AuIn8Bi2 (No. 12) | r²SCAN | density of states at the Fermi energy including spin-orbit interaction 0.42 per eV per atom
TlPbLaBr6 (No. 163) | HSE06 | computed E_gap 4.36 eV
MoNiIr2 (No. 139) | r²SCAN | CIE L* 83 | a* (CIELAB colour) 0.00 | b* (CIELAB color) -5 | chroma in the CIE L*a*b* colour space 5
MoRe2Te4 (No. 1) | r2SCAN+rVV10 | average Mo Bader charge 0.73 e | average Re Bader charge 0.25 e | average Te Bader charge -0.30 e
K3FeAs2O6 (No. 164) | HSE06 | computed Eg (direct) 2.60 eV
Sr2Ni12P7 (No. 174) | r²SCAN | abs. cross section per particle volume (small sphere in water, 400–700 nm) 22 μm²/μm³ | abs. cross section per particle volume (small sphere in water, 700–1350 nm) 6.1 μm²/μm³
Ba3La2(CO3)5F2 (No. 12) | r²SCAN | mean Bader atomic volume of barium 23.7 Å³ | mean Bader atomic volume of lanthanum 17.3 Å³ | mean Bader atomic volume of carbon 3.2 Å³ | mean Bader atomic volume of oxygen 14.1 Å³ | mean Bader atomic volume of fluorine 15.0 Å³
LiPbNpCl6 (No. 163) | r2SCAN+U | nearest-neighbour Li–Cl distance 2.61 Å | nearest-neighbour Np–Cl distance 2.75 Å | nearest-neighbour Pb–Cl distance 2.91 Å